{"formula": "Re3Mn3In2C2", "sg": "Pmmm", "xc": "GGA-PBE", "remark": "not the ground state; doubtful: it includes the strain energy of another functional's geometry", "total-energy difference E − E(ordered P4mm) [meV per atom]": -30.19}
{"formula": "Pb2SnHgTe4", "sg": "I4/mmm", "xc": "GGA-PBE", "remark": "doubtful: it includes the strain energy of another functional's geometry", "total-energy difference E − E(ordered P4mm) [meV per atom]": 2.190}
{"formula": "lead tin oxide Pb₃SnO₄", "sg": "Imma", "xc": "r²SCAN", "remark": "doubtful: it includes the strain energy of another functional's geometry", "total-energy difference E − E(ordered P4mm) [meV per atom]": -10.33}
{"formula": "scandium gallium aluminum nitride ScGa₂AlN₄", "sg": "Cmm2", "xc": "r²SCAN", "remark": "doubtful: it includes the strain energy of another functional's geometry", "total-energy difference E − E(ordered P4mm) [meV per atom]": -15.79}
{"formula": "AgCd2CCl", "sg": "Pmm2", "case": "Pmm2 order", "xc": "r²SCAN", "total-energy difference E − E(ordered P4mm) [meV per atom]": 1.628}